DD-r²SCAN gives Be on Hf's site in monoclinic HfO2 (P21/c) (in its lowest form at each charge) (remark: not checked against measurements) a min eig(P<sub>ij</sub>), elastic dipole tensor, q = -2, E<sub>F</sub> − E<sub>VBM</sub> = 0 (positive for expansion) of -2.5 eV, a median eigenvalue of P<sub>ij</sub> for q = -2 and E<sub>F</sub> = E<sub>v</sub> (positive = lattice expansion) of 4.9 eV and a highest principal component of the elastic dipole tensor, P<sub>max</sub> (charge state -2, Fermi level at the valence band maximum, positive for expansion of the host) of 12.2 eV.